First-principles data

a-InGaO (In:Ga = 3:1), In atom (bonded to 4 O and 1 H; to 4 O without the defect; 1.96 Å from the defect) at interstitial H (charge -1; as H on metal; nearest metals In at 1.9 Å, In at 2.0 Å, In at 3.2 Å, In at 3.4 Å and In at 3.5 Å) / HSE06 on r²SCAN geometries (remark: such values missed their lab check, which had only other elements; a learned potential made the glass; usually not the lowest form at this charge; the sign means little, as η is near 1) / ¹¹⁵In C_Q: -252 MHz
amorphous Al2SiO5, reaction Si-O + HF → Si-F + H-O of one molecule with one Si-O bond, at one 1.58 Å bond picked for a low transition state, with the attacked Si bonded to 4 O, and the leaving O to 1 Si and 1 Al at an angle of 142° to the bond / r²SCAN on r²SCAN+rVV10 geometries (remark: not checked against measurements; a learned potential made the glass; the search is unsure in glasses with a metal) / reactant complex energy with respect to the isolated molecule and the empty glass: -0.58 eV
beta-silicon nitride [P63/m, #176], platinum on the silicon site, ground-state structure at each charge state q / HSE06 hybrid DFT (remark: not checked against measurements) / relaxation volume for q = -1, EF at the VBM: 7.7 Å3 / relaxation volume for q = -1, EF at the CBM: 5.5 Å3
alpha-quartz silicon dioxide [P3221, #154], carbon in an interstitial position, charge +1, spin 1/2, about C1 symmetry, nucleus: O with 1 C at 1.17 Å, part of the defect and with the most spin / PBEsol on HSE06 geometries (remark: a lower, rearranged state exists) / isotropic hyperfine interaction with the oxygen-17 nucleus: -7.78 MHz / ¹⁷O axial hyperfine parameter b with A∥ = a + 2b: -68.1 MHz / ¹⁷O NQCC: -4.58 MHz / spin density integrated over the atom's Voronoi cell: 0.399 electrons
non-crystalline HfO2 carrying 6.7 OH per nm² of surface, surface Hf atom (bonded to 7 O; 2.6 Å below the adsorbate-free surface's top heavy atom) beside intact adsorbed Zr(NMe2)4, coverage 0.84 × 10¹⁴ cm⁻² / r²SCAN on r²SCAN+rVV10 geometries (remark: one small patch, and a learned potential made the glass; at best metastable, as a reacted form is lower; a bond of the surface opens) / ground-state partial charge on Hf from Bader analysis: 2.65 e / Bader charge on Hf in the core-hole state, including the charge of the hole: 2.80 e
amorphous InGaZnO4 of low density (4.75 g/cm³), O atom (bonded to 2 In and 1 Ga; 2.89 Å from the defect) at an O vacancy (charge +2; the missing O was bonded to 2 In and 1 Zn; nearest metals In at 2.5 Å, Zn at 2.6 Å, In at 2.7 Å, Ga at 3.3 Å and Ga at 3.6 Å) / r2SCAN meta-GGA (remark: such values missed their lab check; a learned potential made the glass; the structure isn't a minimum in HSE06; includes a lasting rearrangement of the glass) / ¹⁷O quadrupole coupling C_Q (eQV_zz/h): 6.96 MHz / quadrupole asymmetry parameter η: 0.60
Mo(110) with 1/4 ML of substitutional Ge in the topmost layer / GGA-PBEsol (remark: the added element's arrangement is assumed) / work function φ: 4.54 eV
gaseous RhClBr2⁺, quartet, cation of: dibromochlororhodium / ωB97M-V//ωB97X-D3(BJ) (remark: a ground state's spin is unsure; the ion may have a lower form) / electronic energy difference E(doublet) − E(quartet): -0.02 eV
orthorhombic Rh3Si4 [Pnma, #62] / rev-vdW-DF2 / d_min(Rh-Rh): 2.894 Å / d_min(Rh-Si): 2.329 Å / d_min(Si-Si): 2.596 Å
rutile TiO2 with 1 Ca for Ti and 2 F for O in 8 formula units, lowest arrangement found, stress-free, space group P1, the ideal rutile cell's axes a ≤ b / r²SCAN+rVV10 (remark: not checked against measurements; undoped rutile TiO2 comes out much too soft; includes local shifts around the defects) / mean Ti polar displacement along the a axis: 0.023 Å / mean Ti polar displacement along the b axis: 0.023 Å / mean polar displacement Δ_Ti along c: 0.069 Å / ionic polarization calculated from formal charges: 14.9 μC cm⁻²
loss of one H atom from adsorbed CH3C(CH)C(CH)CH3 to the Ru(10-11) surface, leaving CH3C(C)C(CH)CH3* and H* / optB88-vdW//rev-vdW-DF2 (remark: the same calculation in rev-vdW-DF2 missed its lab check) / activation energy from the adsorbed reactant: 0.32 eV
a-SiO2/a-InGaZnO4 interface with a nearby oxygen vacancy, d = 1.5 Å from interface 2 into a-SiO2, local coordination 2 × Si / TASK (remark: one site in one model; includes a wider rearrangement of the stack; the carrier is trapped on other atoms nearby; a lower state of another sort isn't counted; not converged with the cell's size; the same calculation in HSE06 missed its lab check) / spacing of the (q/q−1) and (q+1/q) charge transition levels, U_eff = ε(q/q−1) − ε(q+1/q), at q = +1: -2.02 eV
SiClF3* dissociation to SiF3* + Cl* over the hexagonal MoSi2(10-11) surface with Si termination / harmonic transition-state theory on optB88-vdW//rev-vdW-DF2 (remark: the same calculation in rev-vdW-DF2 missed its lab check on barriers) / lg(k_fwd/s⁻¹) at 200 °C: 4.1 / lg(k_fwd/s⁻¹) at 300 °C: 5.5 / lg(k_fwd/s⁻¹) at 400 °C: 6.5 / 300 °C reverse rate constant per site at unit coverages, log10(k/s⁻¹): -0.4 / log10 of the reactive sticking coefficient at 300 °C: -7.3
the gas-phase dissociative ionization e⁻ + MnMe(CO)3 → MnMe(CO)2⁺ + CO + 2 e⁻ / r²SCAN-D4//ωB97X-D3(BJ) (remark: not checked against measurements; a ground state's spin is unsure) / thermodynamic threshold energy at 0 K: 8.64 eV
Cp adsorbed on Si-terminated CoSi2(111) precovered with 2.0 Co(Cp) per nm², slab area 1.49 × 10⁻¹⁴ cm² per cell / r²SCAN+rVV10//rev-vdW-DF2 (remark: the same calculation in rev-vdW-DF2 missed its lab check on clean surfaces; the clean surface's cell may differ in width) / E_ads − E_ads(clean surface), positive if weaker: 0.66 eV
scission of surface-bound CNH into surface-bound NH and a carbon adatom on the Si termination of Mo3Si(110) / RPBE//rev-vdW-DF2 (remark: not checked against measurements) / reaction energy relative to isolated adsorbed species, without coadsorbate interactions: 0.34 eV
rhombohedral Pb2ZrTiO6 (PZT 50/50) [R3m, #160], fluorine in an interstitial position, atoms exchanged with reservoirs of the pure elements / HSE06 hybrid DFT (remark: a lower state may be missing; not checked against measurements) / defect formation enthalpy with the Fermi energy at midgap: -1.14 eV / favored charge state for the Fermi level at the gap center: -1 e / ΔEf(q = -1) with the Fermi energy at the VBM: 0.83 eV
c-boron arsenide, nitrogen in an interstitial position, at the chemical-potential limit giving the lowest formation energy, Δμ(N) = -2.5 eV (elemental reference) / r²SCAN with HSE06 band edges (remark: a lower state may be missing; not checked against measurements) / ΔEf(q = +1) with the Fermi energy at the VBM: 5.46 eV / ΔEf(q = 0) with the Fermi energy at the VBM: 6.11 eV / ΔEf(q = -1) with the Fermi energy at the VBM: 7.10 eV / defect formation enthalpy with the Fermi energy at midgap: 6.11 eV
a-HfO2 between ruthenium (0001) contacts, O atom (bonded to 3 Hf at 2.15 to 2.20 Å and 1 Ru at 2.17 Å; 2.2 Å into the amorphous HfO2 from the electrode's outer plane) in a stack / r²SCAN ΔSCF (remark: atoms' shifts narrowly missed their lab check; one small model of the interface; the stack has a lower, rebuilt form; the oxide's binding energies are probably too high) / oxygen 1s photoelectron binding energy Eb below the Fermi level, calibrated to one experimental reference line: 530.28 eV
orthorhombic NiSi (nickel monosilicide) [Pnma, #62], vacancies created by randomly removing Si atoms, 3.1 defects per 100 lattice sites, i.e. 6% of the Si sublattice / GGA-PBEsol (remark: a cell changed shape, which a film might not allow) / Fermi-level DOS per atom: 0.27 states/(eV atom)
diffusion of the Co vacancy along the coincidence interface of B20 CoSi(001) with Ta-terminated WC-type TaN(0001), 8:21 heterointerface supercell, azimuthal angle 0°, misfit strain of -0.5% and -1.5% accommodated in TaN / RPBE (remark: the same calculation in r2SCAN missed its lab check; an idealized interface; not relaxed in its magnetic state; the interface was relaxed in a higher electronic state) / E_seg relative to the same defect in bulk CoSi (negative = bound): -0.34 eV
gaseous Rh(Me-amd)2, name: bis(N,N'-dimethylacetamidinato)rhodium / ωB97M-V//ωB97X-D3(BJ) / anion energy change on optimisation from the neutral molecule's geometry: -0.21 eV
a-GaZnO (Ga:Zn = 5:1), Zn atom (neighbours O at 1.94, 1.98, 2.10, 2.10 and 2.36 Å; nearest metal Ga at 2.81 Å; 7.09 Å from the defect) at an O vacancy holding one H (charge 0; as H on metal; the missing O was bonded to 3 Ga; nearest metals Ga at 1.7 Å, Ga at 1.8 Å, Ga at 2.4 Å, Ga at 3.4 Å and Ga at 3.7 Å) / r2SCAN meta-GGA (remark: a learned potential made the glass; this form is never the stable one in HSE06) / s-orbital spin population in the atom's PAW sphere: 0.002 electrons / p-electron spin moment of the atom within its PAW sphere: 0.002 electrons / l = 2 spin population in the atom's PAW augmentation sphere: 0.004 electrons
CH2-bridged OSG (SiCOH) with CH2 at 25% of the bridging sites (modeled as Si32C16O48H32), one HF molecule, diffusion bottleneck of a single cell, in an Si9C1O8 ring, centered 2.17 Å from the closest atom of the guest-free glass, closest contact d(H–O) = 1.57 Å / transition-state theory on r²SCAN+rVV10 (remark: not checked against measurements; the glass is a bond-switching model; may hold only below about 10^2 Pa; uncertain by an order of magnitude or more; a real film may be far more permeable) / log10(P in mol/m/s/Pa) for the given cell, dilute-gas regime, 25 °C: -15.6